Relaxed structures from a DFT study of Tl on Si's site at the perfect 60° dislocation in Si (Fd-3m)

They can include metastable forms and reference structures, such as a clean host or a free molecule. Learned potentials proposed many of the starting structures, and made any amorphous part.

The defect in the dipole's cell (Si575Tl, charge +1), relaxed in r2SCAN:
576
Lattice="18.2425 -18.9558 -1.0481 21.6862 18.9558 0.6063 0 0 15.3992" pbc="T T T"
Si 17.618 -2.76 -0.061
Si 23.757 -0.41 -0.146
Si 25.887 0.431 -0.127
Si 19.829 -16.202 0.008
Si 22.113 -15.402 0.021
Si 15.469 -3.598 0.006
Si 22.087 -3.563 -0.03
Si 24.294 -2.74 -0.003
Si 15.496 -15.43 0.067
Si 15.645 -13.079 0.133
Si 22.277 -13.033 0.071
Si 24.55 -12.267 0.111
Si 17.85 -12.25 0.087
Si 17.891 -9.89 0.105
Si 24.594 -9.871 0.11
Si 20.101 -9.086 0.082
Si 13.496 -6.835 0.143
Si 20.041 -6.723 0.051
Si 26.839 -6.639 0.126
Si 15.637 -5.95 0.085
Si 22.252 -5.928 0.053
Si 11.295 -3.182 0.14
Si 13.541 -9.153 0.172
Si 26.849 -9.068 0.168
Si 29.09 -5.74 0.188
Si 29.085 -3.275 0.152
Si 11.341 -9.886 0.339
Si 10.889 -0.934 0.329
Si 31.543 -2.617 0.365
Si 9.126 -6.149 0.475
Si 38.809 -0.428 0.515
Si 32.299 -0.325 0.524
Si 6.912 -6.795 0.596
Si 9.142 -3.862 0.585
Si 34.562 0.396 0.551
Si 34.963 2.739 0.729
Si 4.992 -2.75 0.752
Si 30.814 3.826 0.902
Si 33.032 6.764 0.879
Si 5.438 -0.414 0.967
Si 7.711 0.31 1.036
Si 1.156 0.409 0.972
Si 30.817 6.113 1
Si 8.401 2.621 1.132
Si 28.598 9.853 1.129
Si 28.69 3.024 1.273
Si 10.838 3.294 1.341
Si 10.839 5.749 1.296
Si 26.459 6.755 1.287
Si 13.084 9.068 1.316
Si 26.41 9.089 1.273
Si 24.303 13.058 1.341
Si 29.109 0.757 1.386
Si 17.67 5.914 1.431
Si 24.296 5.927 1.384
Si 13.09 6.641 1.359
Si 19.883 6.708 1.426
Si 19.834 9.071 1.397
Si 15.341 9.866 1.374
Si 22.046 9.873 1.369
Si 22.096 12.232 1.391
Si 15.39 12.261 1.376
Si 17.665 13.02 1.414
Si 24.461 15.412 1.416
Si 15.613 2.728 1.494
Si 22.298 2.745 1.536
Si 17.82 3.548 1.513
Si 24.454 3.576 1.468
Si 17.837 15.388 1.467
Si 20.123 16.186 1.475
Si 13.965 -0.456 1.675
Si 20.499 -0.417 1.74
Si 16.102 0.39 1.665
Si 27.147 -0.33 1.813
Si 22.666 0.402 1.76
Si 18.769 -15.4 1.946
Si 18.743 -3.57 1.881
Si 14.369 -2.807 1.925
Si 20.926 -2.761 1.874
Si 16.535 -16.237 1.971
Si 18.936 -13.04 2.002
Si 21.172 -12.239 1.997
Si 21.219 -9.872 2.007
Si 16.797 -9.098 2.035
Si 23.455 -9.083 2.025
Si 16.733 -6.745 2.011
Si 23.411 -6.705 1.989
Si 18.916 -5.929 1.968
Si 25.643 -5.891 2.029
Si 12.359 -3.91 2.045
Si 25.523 -3.512 1.952
Si 27.762 -2.631 2.023
Si 14.586 -12.261 2.066
Si 14.614 -9.925 2.093
Si 27.973 -9.914 2.112
Si 30.227 -6.607 2.138
Si 12.432 -6.192 2.12
Si 32.52 -5.875 2.249
Si 10.236 -9.167 2.3
Si 32.647 -3.488 2.293
Si 10.227 -6.867 2.362
Si 35 -2.76 2.355
Si 31.247 0.688 2.367
Si 5.865 -5.971 2.542
Si 8.124 -2.955 2.543
Si 35.548 -0.436 2.466
Si 37.805 0.379 2.468
Si 5.939 -3.644 2.644
Si 33.978 3.616 2.675
Si 10.842 -0.9 2.772
Si 31.776 2.938 2.776
Si 34.068 5.945 2.774
Si 2.198 -0.402 2.898
Si 4.484 0.403 2.935
Si 8.566 -0.672 2.956
Si 4.958 2.742 2.993
Si 29.719 6.82 2.967
Si 29.697 9.122 3.028
Si 7.302 3.467 3.059
Si 7.421 5.86 3.093
Si 27.563 6.003 3.206
Si 9.708 6.605 3.197
Si 11.961 9.912 3.221
Si 25.318 9.905 3.196
Si 25.35 12.238 3.242
Si 12.143 2.627 3.321
Si 27.664 3.67 3.295
Si 14.28 5.882 3.305
Si 16.514 6.695 3.342
Si 23.19 6.722 3.307
Si 16.479 9.075 3.308
Si 23.138 9.075 3.284
Si 18.718 9.86 3.322
Si 18.773 12.227 3.335
Si 21.014 13.026 3.327
Si 25.558 2.782 3.405
Si 14.388 3.498 3.382
Si 21.166 3.558 3.44
Si 21.003 5.915 3.355
Si 21.194 15.386 3.389
Si 23.437 16.216 3.368
Si 12.68 0.308 3.502
Si 18.982 2.749 3.459
Si 17.2 -0.424 3.635
Si 19.359 0.401 3.633
Si 23.885 -0.4 3.699
Si 26.047 0.471 3.715
Si 22.094 -3.558 3.82
Si 17.625 -2.766 3.797
Si 24.308 -2.744 3.846
Si 19.833 -16.2 3.861
Si 15.483 -15.432 3.904
Si 22.112 -15.396 3.871
Si 22.277 -13.029 3.92
Si 17.847 -12.252 3.935
Si 20.1 -9.087 3.93
Si 20.044 -6.722 3.898
Si 15.636 -5.957 3.94
Si 22.255 -5.925 3.9
Si 15.479 -3.602 3.851
Si 11.217 -3 3.853
Si 15.639 -13.078 3.971
Si 24.548 -12.265 3.959
Si 17.89 -9.892 3.954
Si 24.593 -9.873 3.958
Si 26.848 -9.073 4.019
Si 13.509 -6.874 4.047
Si 26.836 -6.648 3.975
Si 29.089 -5.761 4.039
Si 29.079 -3.314 3.996
Si 13.545 -9.184 4.05
Si 11.339 -9.906 4.192
Si 31.517 -2.648 4.207
Si 9.134 -6.099 4.313
Si 32.128 -0.329 4.276
Si 6.921 -6.762 4.438
Si 9.133 -3.801 4.409
Si 38.829 -0.437 4.379
Si 34.452 0.403 4.352
Si 5.018 -2.752 4.617
Si 34.944 2.733 4.566
Si 33.021 6.742 4.732
Si 1.151 0.413 4.822
Si 30.807 3.784 4.768
Si 5.541 -0.426 4.857
Si 30.807 6.081 4.855
Si 7.882 0.289 4.973
Si 8.434 2.627 4.993
Si 28.599 9.885 4.972
Si 26.432 6.834 5.093
Si 26.398 9.148 5.104
Si 10.854 3.302 5.2
Si 10.846 5.753 5.151
Si 24.296 5.938 5.226
Si 13.095 6.643 5.21
Si 13.086 9.069 5.166
Si 19.834 9.072 5.246
Si 15.343 9.864 5.226
Si 22.048 9.875 5.216
Si 22.099 12.235 5.241
Si 15.393 12.256 5.228
Si 24.312 13.052 5.192
Si 15.6 2.729 5.34
Si 28.723 2.953 5.27
Si 24.444 3.584 5.313
Si 17.666 5.912 5.28
Si 19.88 6.708 5.275
Si 17.668 13.014 5.265
Si 17.843 15.378 5.32
Si 24.478 15.409 5.274
Si 20.126 16.18 5.326
Si 22.293 2.752 5.375
Si 17.815 3.545 5.361
Si 13.827 -0.502 5.497
Si 15.989 0.379 5.499
Si 20.527 -0.415 5.564
Si 22.688 0.409 5.561
Si 18.75 -3.572 5.735
Si 20.931 -2.761 5.722
Si 27.238 -0.325 5.69
Si 16.525 -16.235 5.812
Si 18.764 -15.404 5.794
Si 21.171 -12.241 5.848
Si 23.412 -6.705 5.839
Si 18.925 -5.93 5.819
Si 12.286 -3.74 5.807
Si 25.531 -3.509 5.802
Si 14.371 -2.809 5.762
Si 18.932 -13.042 5.851
Si 14.601 -12.276 5.919
Si 21.217 -9.872 5.857
Si 16.802 -9.096 5.885
Si 23.455 -9.084 5.875
Si 16.742 -6.741 5.861
Si 12.385 -6.064 5.935
Si 25.646 -5.89 5.879
Si 27.78 -2.641 5.868
Si 14.631 -9.95 5.952
Si 27.974 -9.912 5.964
Si 30.229 -6.61 5.992
Si 10.241 -9.146 6.139
Si 32.52 -5.874 6.099
Si 32.646 -3.487 6.139
Si 10.22 -6.844 6.201
Si 34.995 -2.76 6.197
Si 35.492 -0.427 6.271
Si 37.774 0.381 6.296
Si 31.382 0.65 6.255
Si 5.881 -5.964 6.399
Si 8.185 -2.952 6.417
Si 29.097 0.871 6.399
Si 5.983 -3.633 6.509
Si 34.011 3.623 6.531
Si 31.824 2.937 6.629
Si 34.081 5.949 6.625
Si 2.184 -0.404 6.732
Si 4.448 0.412 6.747
Si 4.958 2.745 6.836
Si 29.709 6.849 6.801
Si 8.768 -0.728 6.914
Si 7.302 3.48 6.901
Si 7.421 5.868 6.939
Si 29.702 9.148 6.865
Si 27.505 6.165 7.023
Si 9.708 6.609 7.047
Si 27.571 3.882 7.064
Si 23.138 9.083 7.134
Si 11.962 9.911 7.074
Si 25.322 9.909 7.057
Si 25.361 12.244 7.101
Si 12.146 2.597 7.181
Si 25.554 2.794 7.239
Si 14.385 3.489 7.237
Si 14.278 5.875 7.158
Si 21.005 5.917 7.203
Si 16.513 6.691 7.194
Si 23.19 6.731 7.151
Si 16.478 9.071 7.16
Si 18.718 9.856 7.173
Si 18.772 12.223 7.187
Si 21.013 13.02 7.178
Si 21.189 15.38 7.24
Si 23.427 16.212 7.212
Si 18.981 2.75 7.305
Si 21.165 3.558 7.285
Si 17.196 -0.418 7.444
Si 12.744 0.283 7.427
Si 23.809 -0.4 7.52
Si 19.367 0.401 7.45
Si 25.95 0.446 7.51
Si 17.616 -2.759 7.638
Si 19.833 -16.205 7.709
Si 22.116 -15.404 7.722
Si 15.468 -3.597 7.705
Si 22.096 -3.559 7.668
Si 24.304 -2.736 7.688
Si 15.498 -15.433 7.76
Si 15.645 -13.081 7.83
Si 22.278 -13.034 7.771
Si 24.55 -12.268 7.812
Si 17.849 -12.25 7.785
Si 17.892 -9.89 7.804
Si 24.594 -9.873 7.809
Si 20.102 -9.085 7.781
Si 13.497 -6.832 7.841
Si 20.045 -6.722 7.75
Si 26.84 -6.643 7.826
Si 15.638 -5.949 7.784
Si 22.255 -5.924 7.75
Si 29.093 -3.299 7.848
Si 11.296 -3.178 7.84
Si 13.543 -9.149 7.869
Si 26.849 -9.07 7.87
Si 29.094 -5.752 7.892
Si 11.344 -9.879 8.035
Si 10.888 -0.931 8.031
Si 31.54 -2.633 8.061
Si 9.127 -6.142 8.175
Si 38.814 -0.431 8.218
Si 32.237 -0.327 8.175
Si 34.516 0.396 8.226
Si 6.913 -6.786 8.297
Si 9.142 -3.857 8.285
Si 34.968 2.731 8.419
Si 4.994 -2.753 8.453
Si 30.805 3.852 8.577
Si 33.033 6.772 8.57
Si 5.441 -0.416 8.669
Si 7.712 0.309 8.737
Si 1.161 0.406 8.674
Si 30.818 6.135 8.684
Si 8.402 2.62 8.834
Si 28.597 9.864 8.828
Si 29.048 0.922 8.858
Si 28.643 3.174 8.964
Si 10.839 3.294 9.042
Si 10.84 5.748 8.997
Si 26.42 6.836 8.982
Si 13.085 9.067 9.018
Si 26.392 9.149 8.979
Si 24.306 13.053 9.043
Si 24.436 3.591 9.147
Si 17.671 5.915 9.13
Si 24.283 5.942 9.076
Si 13.091 6.64 9.061
Si 19.883 6.709 9.125
Si 19.835 9.071 9.097
Si 15.343 9.865 9.077
Si 22.047 9.873 9.069
Si 22.097 12.231 9.093
Si 15.391 12.259 9.081
Si 17.667 13.018 9.115
Si 24.463 15.407 9.118
Si 15.613 2.729 9.193
Si 22.287 2.753 9.226
Si 17.82 3.55 9.21
Si 17.838 15.385 9.169
Si 20.125 16.183 9.177
Si 13.965 -0.455 9.375
Si 20.502 -0.414 9.417
Si 16.102 0.391 9.364
Si 22.669 0.41 9.414
Si 27.179 -0.285 9.455
Si 18.769 -15.399 9.643
Si 18.744 -3.567 9.579
Si 25.536 -3.49 9.645
Si 14.37 -2.805 9.624
Si 20.927 -2.758 9.567
Si 16.535 -16.237 9.666
Si 18.937 -13.038 9.699
Si 21.174 -12.236 9.695
Si 21.222 -9.868 9.705
Si 16.798 -9.096 9.734
Si 23.458 -9.077 9.723
Si 16.734 -6.743 9.71
Si 23.417 -6.696 9.687
Si 18.918 -5.927 9.666
Si 25.651 -5.876 9.726
Si 12.36 -3.908 9.744
Si 27.778 -2.598 9.704
Si 14.587 -12.258 9.761
Si 14.615 -9.923 9.791
Si 27.973 -9.914 9.814
Si 30.226 -6.607 9.844
Si 12.434 -6.189 9.818
Si 10.24 -9.161 9.997
Si 32.518 -5.872 9.954
Si 32.64 -3.483 9.996
Si 31.173 0.719 9.989
Si 10.228 -6.862 10.061
Si 34.992 -2.76 10.053
Si 35.52 -0.432 10.142
Si 5.865 -5.973 10.247
Si 8.124 -2.955 10.245
Si 37.788 0.382 10.157
Si 5.939 -3.645 10.347
Si 31.783 2.942 10.43
Si 33.984 3.618 10.357
Si 10.842 -0.901 10.476
Si 34.069 5.947 10.464
Si 2.2 -0.405 10.6
Si 4.485 0.402 10.637
Si 8.566 -0.673 10.658
Si 4.959 2.741 10.695
Si 29.722 6.829 10.657
Si 29.7 9.133 10.725
Si 7.302 3.466 10.76
Si 7.422 5.859 10.794
Si 27.6 3.791 10.94
Si 27.531 6.108 10.887
Si 9.708 6.605 10.899
Si 11.96 9.912 10.925
Si 25.312 9.914 10.919
Si 12.144 2.627 11.022
Si 14.281 5.881 11.006
Si 16.516 6.694 11.044
Si 23.186 6.725 11.008
Si 16.48 9.073 11.011
Si 23.134 9.078 10.988
Si 18.72 9.857 11.023
Si 18.774 12.225 11.037
Si 25.347 12.245 10.956
Si 21.015 13.024 11.029
Si 25.529 2.819 11.09
Si 14.389 3.497 11.083
Si 21.162 3.558 11.138
Si 21 5.916 11.057
Si 21.195 15.384 11.091
Si 23.439 16.212 11.07
Si 12.681 0.307 11.204
Si 18.979 2.75 11.157
Si 17.207 -0.422 11.331
Si 19.369 0.403 11.323
Si 26.002 0.503 11.329
Si 23.854 -0.386 11.356
Si 22.094 -3.552 11.514
Si 17.627 -2.764 11.494
Si 24.306 -2.728 11.531
Si 19.829 -16.2 11.559
Si 15.483 -15.429 11.597
Si 22.109 -15.395 11.57
Si 22.275 -13.028 11.619
Si 17.849 -12.25 11.632
Si 20.103 -9.083 11.628
Si 20.046 -6.718 11.596
Si 15.637 -5.955 11.639
Si 22.258 -5.919 11.597
Si 15.48 -3.601 11.55
Si 11.218 -3.002 11.554
Si 15.64 -13.074 11.668
Si 24.547 -12.263 11.659
Si 17.892 -9.889 11.652
Si 24.593 -9.869 11.657
Si 13.547 -9.183 11.749
Si 26.847 -9.067 11.718
Si 13.509 -6.873 11.746
Si 26.836 -6.639 11.674
Si 29.084 -5.746 11.741
Si 29.073 -3.287 11.688
Si 11.338 -9.905 11.889
Si 31.508 -2.623 11.908
Si 32.083 -0.287 11.934
Si 9.135 -6.103 12.014
Si 34.435 0.411 12.036
Si 6.923 -6.767 12.141
Si 9.134 -3.803 12.11
Si 38.816 -0.434 12.07
Si 5.018 -2.753 12.319
Si 34.942 2.741 12.256
Si 30.841 3.779 12.43
Si 33.028 6.742 12.425
Si 1.143 0.414 12.517
Si 30.809 6.083 12.542
Si 5.541 -0.427 12.559
Si 7.882 0.288 12.675
Si 8.434 2.627 12.694
Si 28.602 9.877 12.677
Si 28.714 3.038 12.793
Si 26.433 6.824 12.824
Si 26.4 9.145 12.825
Si 10.854 3.302 12.9
Si 10.846 5.753 12.851
Si 24.289 5.94 12.931
Si 13.095 6.642 12.911
Si 13.086 9.069 12.868
Si 19.834 9.07 12.949
Si 15.343 9.865 12.927
Si 22.047 9.872 12.922
Si 22.098 12.233 12.945
Si 15.392 12.258 12.93
Si 24.31 13.053 12.904
Si 15.602 2.727 13.041
Si 24.432 3.586 13.018
Si 17.667 5.909 12.982
Si 19.881 6.705 12.979
Si 17.667 13.016 12.965
Si 17.839 15.381 13.017
Si 24.477 15.41 12.98
Si 20.122 16.182 13.025
Si 22.284 2.753 13.078
Si 17.817 3.541 13.063
Si 13.833 -0.503 13.197
Si 15.998 0.378 13.198
Si 20.531 -0.411 13.261
Si 22.694 0.412 13.257
Si 18.752 -3.568 13.433
Si 20.934 -2.757 13.421
Si 26.951 -0.341 13.353
Si 16.516 -16.232 13.511
Si 18.758 -15.402 13.493
Si 21.17 -12.239 13.547
Si 23.41 -6.696 13.538
Si 18.928 -5.925 13.517
Si 12.286 -3.744 13.508
Si 25.513 -3.49 13.498
Si 14.371 -2.812 13.462
Si 18.931 -13.04 13.55
Si 14.619 -12.255 13.618
Si 21.218 -9.868 13.556
Si 16.809 -9.086 13.584
Si 23.457 -9.08 13.574
Si 16.745 -6.735 13.56
Si 12.383 -6.07 13.635
Si 25.647 -5.882 13.579
Si 27.766 -2.61 13.559
Si 14.64 -9.936 13.652
Si 27.974 -9.909 13.662
Si 30.226 -6.6 13.69
Si 10.238 -9.158 13.84
Si 32.517 -5.862 13.796
Si 32.642 -3.469 13.837
Si 10.217 -6.853 13.901
Si 34.992 -2.754 13.895
Si 35.48 -0.421 13.963
Si 37.766 0.384 13.989
Tl 29.15 0.668 14.049
Si 31.654 0.755 13.997
Si 5.882 -5.966 14.101
Si 8.185 -2.954 14.118
Si 5.984 -3.635 14.21
Si 34.057 3.67 14.228
Si 31.869 3.029 14.329
Si 34.102 5.984 14.326
Si 2.177 -0.399 14.428
Si 4.444 0.415 14.445
Si 4.957 2.748 14.535
Si 29.721 6.82 14.503
Si 8.768 -0.729 14.614
Si 7.301 3.482 14.6
Si 7.42 5.87 14.638
Si 29.699 9.127 14.568
Si 27.619 3.738 14.745
Si 27.541 6.065 14.714
Si 9.708 6.611 14.746
Si 23.14 9.078 14.838
Si 11.961 9.917 14.772
Si 25.327 9.897 14.775
Si 25.364 12.237 14.809
Si 12.147 2.596 14.88
Si 25.54 2.779 14.941
Si 14.386 3.487 14.937
Si 14.278 5.873 14.858
Si 21.008 5.913 14.908
Si 16.512 6.689 14.894
Si 23.194 6.725 14.862
Si 16.477 9.069 14.859
Si 18.716 9.856 14.873
Si 18.77 12.223 14.887
Si 21.01 13.022 14.878
Si 21.186 15.382 14.938
Si 23.423 16.218 14.912
Si 18.983 2.748 15.009
Si 21.168 3.554 14.995
Si 17.204 -0.418 15.146
Si 12.745 0.281 15.125
Si 19.378 0.401 15.157
